Calculated properties

thermal ALD of Mo on Mo(110) from Mo(C6H6)2, then O2, then NH3, doses: 10 Pa for 2 s then 100 Pa for 10 s then 100 Pa for 10 s, with 5 s purges / a mean-field microkinetic model on r2SCAN+rVV10//rev-vdW-DF2 (worse than guessing on published processes) (remark: this model missed its lab check; the model has no sink for the precursor's carbon, so any that stays limits growth; saturation is unsure, as dense layers rebuild the surface; no growth of Mo, with solid MoO2 favoured; that may be false, as this functional puts deposition too far uphill; the lack of growth may be false, as a ligand can't leave in the model) / net growth per cycle of molybdenum at a deposition temperature of 100 °C 0.00 atoms/nm² / net growth per cycle of molybdenum at a deposition temperature of 200 °C 0.00 atoms/nm² / net growth per cycle of molybdenum at a deposition temperature of 300 °C 0.00 atoms/nm²
gaseous IrBr2⁻, anion of: iridium dibromide / ωB97M-V//ωB97X-D3(BJ) / ground-state multiplicity 3
reaction SiH* → H* + Si* on Si-terminated MnP-type RhSi(011) (axes b < a < c) / optB88-vdW//rev-vdW-DF2 (remark: not checked against measurements) / reaction energy relative to isolated adsorbed species, without coadsorbate interactions -0.28 eV
orthorhombic Hf0.5Zr0.5O2 between TiN(111) electrodes with 5.6 more O per nm², O atom (bonded to 1 B at 1.49 Å, 3 Hf at 2.17 to 2.27 Å and 1 Zr at 2.65 Å; bonded to the added B; 2.6 Å into the orthorhombic Hf0.5Zr0.5O2 from the electrode's outer plane that the polarization points towards) at interstitial B (1.6 Å into the orthorhombic Hf0.5Zr0.5O2 from the electrode's outer plane that the polarization points towards) in a stack / r2SCAN ΔSCF (remark: atoms' shifts narrowly missed their lab check; one small model of the interface; the oxide has a head-to-head domain wall; includes a wider rearrangement of the stack; atoms move off their sites) / O 1s core-level shift relative to the same atom in the defect-free structure 0.49 eV
alpha-quartz SiO2 (P3221), N on O's site next to interstitial H, in its lowest form at each charge / DFT-HSE06 (remark: not checked against measurements) / ΔE^f (q = 0, hydrostatic, ΔV/V<sub>0</sub> = -1.5%) 18 meV / ΔE^f (q = 0, hydrostatic, ΔV/V<sub>0</sub> = +1.5%) -18 meV / formation energy at -2% (001) biaxial strain relative to the unstrained crystal, q = 0 56 meV / formation energy at +2% (001) biaxial strain relative to the unstrained crystal, q = 0 -57 meV / E<sub>form</sub>(ε = -1%) − E<sub>form</sub>(ε = 0), uniaxial σ ∥ [100], q = 0, lowest-energy orientation 6 meV / E<sub>form</sub>(ε = +1%) − E<sub>form</sub>(ε = 0), uniaxial σ ∥ [100], q = 0, lowest-energy orientation -24 meV
O-vacancy defect near the Hf<sub>0.5</sub>Zr<sub>0.5</sub>O<sub>2</sub>(100) (orthorhombic)/SiO<sub>2</sub> (amorphous) interface, 0.7 Å beyond interface 1, inside orthorhombic Hf<sub>0.5</sub>Zr<sub>0.5</sub>O<sub>2</sub> / DFT-r2SCAN (remark: one site in one model; shallow levels aren't counted) / lowest-energy charge state with the Fermi level at the valence-band maximum of orthorhombic Hf<sub>0.5</sub>Zr<sub>0.5</sub>O<sub>2</sub> 2 e / favored charge state at E<sub>F</sub> = E<sub>C</sub> of orthorhombic Hf<sub>0.5</sub>Zr<sub>0.5</sub>O<sub>2</sub> 0.00 e
first intermediate in the aqueous cleavage of the Nb-N bond of NbO(OH)2-NHNbO(OH)2 (a cluster model of the oxidised surface of a nitride of Nb) by H2O2 (keeping its O-O bond), 3 further explicit waters, etchant at 1 mol/L, a path on which the metal first binds the new group; at this point: with the bond whole and a new group other than water on the metal / B3LYP-D4/C-PCM / Nb–N distance to the leaving group 2.285 angstrom
gas-phase formation of NbHCl<sub>4</sub> and SiH<sub>3</sub>SiH<sub>2</sub>Cl from NbCl<sub>5</sub> and Si<sub>2</sub>H<sub>6</sub> via ligand exchange / transition-state theory with Eckart tunneling on ωB97M-V//ωB97X-D3(BJ) (remark: not checked against measurements) / log₁₀ reaction probability per collision (100 °C, high-pressure limit) -14.4 / log₁₀ reaction probability per collision (200 °C, high-pressure limit) -12.4 / log₁₀ reaction probability per collision (300 °C, high-pressure limit) -11.1 / log₁₀ reaction probability per collision (400 °C, high-pressure limit) -10.2
zinc-blende BP (F-43m), As on B's site, charge +1, 1 unpaired electron, no free-carrier scattering / r2SCAN + T-matrix and Boltzmann transport (remark: this method missed its lab check on dopants that give free carriers; leaves out scattering by the defect's spin or reorientation) / lattice thermal conductivity (LTC) with 1 × 10^17 defects/cm^3 at T = 300 K 466 W/(m K) / lattice thermal conductivity (LTC) with 1 × 10^18 defects/cm^3 at T = 300 K 429 W/(m K) / lattice thermal conductivity at 300 K for a defect concentration of 1 × 10¹⁹ cm⁻³ 317 W/(m K) / k<sub>ph</sub> (300 K, defect conc. 1e20 cm⁻³) 146 W/(m K) / phonon thermal conductivity at 300 K and a defect density of 1 × 10²¹ cm⁻³ 46.4 W/(m K)
P substituting for Si at the (110) twin boundary in MnP-type NiSi, most stable site, one solute atom per 0.68 nm² / DFT-r2SCAN / minimum P-Ni distance from the solute 2.23 angstrom / minimum P-Si distance from the solute 2.58 angstrom / QTAIM charge of the P solute -0.42 e / Voronoi atomic volume of segregated P 12.3 Å3
a-TiO<sub>2</sub> with a surface OH coverage of 4.1 per nm², reaction BuPO3H2* → BuPO3H2 at a full inhibitor layer of butylphosphonic acid (bound by BuPO3H2 + OH* → PC4H10O3* + H2O; 3.4 per nm²), 1.46 nm² of surface per supercell / ωB97M-V//r2SCAN+rVV10 (remark: r2SCAN+rVV10 missed its lab check on layers' densities and losses; one patch of a glass that a learned potential made) / ΔE<sub>r</sub> (products adsorbed on the surface) 1.31 eV / ΔE<sub>rxn</sub> to the separated products 2.85 eV / E<sub>des</sub> of the gaseous product 1.54 eV
a-Si<sub>3</sub>N<sub>4</sub> with an areal density of 4.3 per nm² for NH<sub>2</sub> and 4.3 per nm² for NH, reaction [C2F3O2]* + MoO2Cl2 → Cl* + [C2F3O2]MoO2Cl at a full inhibitor layer of CF3COOH (bound by CF3COOH + NH2* → C2O2F3* + NH3; 3.4 per nm²), less one molecule per cell,, 1.16 nm² periodic slab, gas held at 10 Pa / transition-state theory on HSE06-D3(BJ)//r2SCAN+rVV10 (remark: not checked against measurements; its edge-sharing tetrahedra may be unusually reactive; one patch of a glass that a learned potential made; the slab has a lower form; with estimated vibrations) / decadic logarithm of the rate coefficient in s⁻¹ for reaction out of the adsorbed state at 400 °C -1.9
the reaction cyclo[C(CHCH)CHCHCHCHCH]* → cyclo[C(CHC)CHCHCHCHCH]* + H* on Ru(10-15) / harmonic transition-state theory on optB88-vdW//rev-vdW-DF2 (remark: the same calculation in rev-vdW-DF2 missed its lab check on barriers) / log10 of the forward rate constant in s⁻¹ at 200 °C 9.9 / log10 of the forward rate constant in s⁻¹ at 300 °C 10.6 / log10 of the forward rate constant in s⁻¹ at 400 °C 11.1 / lg(k<sub>rev</sub>/s⁻¹) at 300 °C, site-normalised, unit coverages 5.5
clean AlN(10-10) surface, etch step *AlCl2 + HCl(g) → *AlCl2-Cl + H (on 1 N) (HCl splitting its H-Cl bond; once the site has reacted with 2 HCl), simulation box with 0.93 nm² in-plane area / r2SCAN+rVV10 (remark: the reference surface relaxed to a lower form; the site starts with other ligands than the equation's) / vacuum-aligned HOMO level of the starting slab -6.80 eV / lowest unoccupied orbital energy of the initial slab on the absolute vacuum scale -3.59 eV
gaseous RhO(OH)2, name: dihydroxooxorhodium / ωB97X-D3(BJ) / ZPVE 0.836 eV / lowest harmonic wavenumber ν̃_min 182 cm⁻¹ / maximum harmonic vibrational wavenumber 3824 cm⁻¹
In-Ga-Zn oxide (amorphous, 5:1:6 metal atomic ratio), O atom (neighbours Zn at 1.94 Å (which has 4 O), Zn at 2.07 Å (5 O), Zn at 2.15 Å (5 O), In at 2.19 Å (5 O); 2.54 Å from the defect) at interstitial H (charge 0; as H on metal; nearest metals Zn at 1.8 Å, Zn at 1.8 Å, Zn at 1.8 Å, In at 2.9 Å and Zn at 3.3 Å) / DFT-r2SCAN (remark: a learned potential made the glass; the structure isn't a minimum in HSE06; this form is never the stable one in HSE06) / oxygen-17 isotropic hyperfine coupling (HFC) -31.2 MHz / ¹⁷O hyperfine principal value (smallest in magnitude) -9.7 MHz / intermediate-magnitude principal value of the ¹⁷O hyperfine tensor -10.0 MHz / ¹⁷O HFC tensor principal value of greatest magnitude -73.9 MHz
a-InGaZnO<sub>4</sub>, Ga atom (with a share of the trapped electrons; neighbours O at 1.81, 1.83 and 1.96 Å; nearest metal Ga at 2.60 Å; 1.56 Å from the defect) at an O vacancy (charge 0; the missing O was bonded to 2 Ga and 1 Zn; nearest metals Ga at 1.6 Å, Ga at 1.6 Å, Zn at 2.0 Å, Zn at 3.8 Å and In at 3.8 Å) / HSE06 on r2SCAN geometries (remark: such values missed their lab check; a learned potential made the glass) / quadrupole interaction constant C_Q of the ⁷¹Ga nucleus 26.3 MHz / quadrupolar asymmetry 0.33
gas-phase dissociative ionization e⁻ + MoCl5(NMe3) → MoCl5⁺ + NMe3 + 2 e⁻ / ωB97M-V//ωB97X-D3(BJ) (remark: not checked against measurements; far from the other functionals) / thermodynamic threshold (T = 0 K) 10.36 eV
Pca2₁ Hf<sub>0.5</sub>Zr<sub>0.5</sub>O<sub>2</sub> with 3.12% Ca on cation sites, compensated by vacancies on 1.56% of O sites, (111) film with ε<sub>xx</sub> = ε<sub>yy</sub> = +1% in the film plane, one quasirandom Zr<sub>16</sub>Hf<sub>15</sub>CaO<sub>63</sub> supercell, monodomain, index 1 for the long axis, index 3 for the polarization direction relative to fluorite / DFT-r2SCAN (remark: not checked against measurements) / elastic tensor component C<sub>11</sub> 320 GPa / elastic tensor component C<sub>22</sub> 379 GPa / elastic tensor component C<sub>33</sub> 380 GPa / elastic tensor component C<sub>23</sub> 122 GPa / elastic tensor component C<sub>13</sub> 94 GPa / elastic tensor component C<sub>12</sub> 122 GPa
BaSi<sub>2</sub> (P6/mmm, No. 191), crystal structure from r2SCAN / r2SCAN + Boltzmann transport with a constant relaxation time (remark: this method missed its lab check on Hall coefficients for a constant mean free path; the lattice has imaginary phonons at 295 K in one or more functionals; so anisotropic that a polycrystal's value can lie far from the mean) / ordinary low-field Hall coefficient R<sub>H</sub> for B ∥ a at 295 K (negative for electrons) -0.980 ×10⁻¹⁰ m³/C / R<sub>H</sub> (ordinary, B → 0, B ∥ c, T = 295 K, negative if electron-like) -0.884 ×10⁻¹⁰ m³/C / direction-averaged ordinary low-field Hall coefficient R<sub>H</sub> at 295 K (negative for electrons) -0.948 ×10⁻¹⁰ m³/C
gaseous W(C6H6), name: (benzene)tungsten / ωB97M-V//ωB97X-D3(BJ) (remark: a ground state's spin is unsure) / W 5d weight in the excess-electron MO of the relaxed anion 73 % / W 6s weight in the excess-electron MO of the relaxed anion 18 % / r<sub>rms</sub> (added-electron orbital, anion at its optimized geometry) 1.6 angstrom
the reaction CF3C(O)2CHC(O)CF2O* → CF3C(O)2CHC(O)CFO* + F* on Cu(111) / RPBE//rev-vdW-DF2 (remark: the saddle is mainly another motion than the bond's breaking) / activation energy from the adsorbed reactant 0.18 eV
isolated neutral Zn–Ir diatomic system, stationary Zn atom bombarded by Ir at the stated lab energy, classical treatment, repulsive wall only, lowest state found / scalar-relativistic r2SCAN (remark: not checked against measurements) / −(1/N)(dE/dx)_n at E = 394 eV 660 eV Å² / −(1/N)(dE/dx)_n at E = 1182 eV 1280 eV Å² / −(1/N)(dE/dx)_n at E = 3940 eV 2450 eV Å² / −(1/N)(dE/dx)_n at E = 11820 eV 4160 eV Å²
gaseous CuF(NH2), name: amidofluorocopper / ωB97M-V without VV10//ωB97X-D3(BJ) (remark: not checked against measurements) / α<sub>iso</sub> (static, electronic) 6.34 Å3